When HCOOH on Cl/Ir(111) at an Cl precoverage of 7.8 atoms/nm² (surface cell area 1.03 nm²) is calculated with rev-vdW-DF2 (remark: the search may have missed a lower arrangement of the layer), the net Bader charge on the adsorbate is -0.02 e, the work function change on adsorption is 0.11 eV and the highest harmonic wavenumber of the adsorbate is 3377 cm-1.
When O on N's site next to S on N's site in wurtzite AlN in P63mc (charge +1, spin 1/2, about C1 symmetry, nucleus: O with 4 Al at 1.87 to 2.04 Å, part of the defect, 1.97 Å from the atom with the most spin) is calculated with HSE06 (remark: this charge is never the stable one), the isotropic ¹⁷O hyperfine coupling a is -184 MHz, the axial ¹⁷O hyperfine coupling b (A∥ = a + 2b) is -10.7 MHz, the quadrupole coupling eQVzz/h of ¹⁷O is 1.15 MHz, the field-gradient asymmetry η is 0.73, the net spin on the atom (in its Voronoi cell) is 0.094 electrons and the net s spin on the atom (in its PAW sphere) is 0.019 electrons.
We ran ωB97M-V//ωB97X-D3(BJ) on the gas-phase dissociation AsMe2(tBu)⁺ → AsMe2 + tBu⁺ (remark: not checked against measurements) and found that its dissociation energy at 0 K is 1.39 eV.
We ran r2SCAN+rVV10 on r2SCAN geometries on an excess K atom in non-crystalline HfO2 (net charge +1, Fermi energy at midgap, cell average over ground-state sites) (remark: not checked against measurements; a learned potential made the glass; the glass settled further in some cells) and found that its solution energy (against bulk K) is -1.88 eV and its solution energy (against a free K atom) is -2.79 eV.
We ran r2SCAN on HSE06 geometries on a Mn_Zr center in monoclinic zirconium dioxide (charge -2, spin 5/2, about C1 symmetry, nucleus: O with 2 Zr at 1.98 to 2.07 Å and 1 Mn at 2.12 Å, 2.12 Å from the atom with the most spin) and found that its quadrupole coupling eQVzz/h of ¹⁷O is -0.76 MHz and its net spin on the atom (in its Voronoi cell) is 0.050 electrons.
We ran RPBE on NiAl (CsCl prototype), Σ3 (111)[1-10] symmetric tilt grain boundary, Sn on Ni site (solute coverage of one atom per 0.57 nm²) (remark: not checked against measurements; the fracture surfaces are metastable) and found that its Rice-Wang change in the work of separation per solute atom (negative if embrittling) (solute at its most stable site on either fracture surface) is -2.76 eV.
We ran optB86b-vdW on r2SCAN geometries on interstitial Mg in TiAlN2 in I41/amd (an ordered alloy) (remark: not checked against measurements; a lower, disordered structure isn't counted; it pushes an atom of Al off its site) and found that its solution energy (against bulk Mg) is 8.18 eV.
We ran r2SCAN+rVV10 on a 4-atom molybdenum nucleus on the surface of monolayer MoTe2 (remark: this method missed its lab check; reactions weren't searched for, so a lower one may exist) and found that its energy of a form that breaks surface bonds, relative to the lowest intact form is -8.82 eV.